Calculations on a near-interface Si dangling bond with three Si back-bonds at HfO2/Si(001) (0.6 Å into the Si from interface 1, the upper (001) face of Si against HfO2, total charge 0, reaction: Si-H + HF → Si-F + H2) with HISS (remark: one path at one site in one model; an end point may not be fully relaxed; more than one step, with one saddle converged; not checked against measurements) yield an energy of the transition state relative to the neutral passivated site alone and HF in the gas of 1.64 eV.
With r²SCAN+rVV10, we obtain for a near-interface As dangling bond backed by Al, Ga and In (one each) in an Al2O3 on As-terminated In0.5Ga0.5As(001) stack (1.1 Å into the In0.5Ga0.5As from interface 1, the upper As-terminated (001) face of In0.5Ga0.5As against Al2O3, total charge 0, reaction: among the atoms of As-H + HF, a step that breaks As-H, Al-O and F-H and forms As-As, O-Al, O-Al, Al-O, Al-O and H-H) (remark: one path at one site in one model; a more direct path may be much lower; an end point may not be fully relaxed; may include a change elsewhere in the stack; not checked against measurements) an energy of the transition state relative to the neutral passivated site alone and HF in the gas of 0.05 eV.
Calculations on a near-interface Ge dangling bond with three Ge back-bonds at GeO2/Ge(001) (1.5 Å into the Ge from interface 2, total charge 0, reaction: Ge-H + HF → Ge-F + H2) with r²SCAN+rVV10 (remark: one path at one site in one model; not checked against measurements) yield an energy of the transition state relative to the neutral passivated site alone and HF in the gas of 1.39 eV, an energy of the final state relative to the neutral passivated site alone and HF in the gas of -0.23 eV and a reaction energy from separated reactants to separated products of -0.34 eV.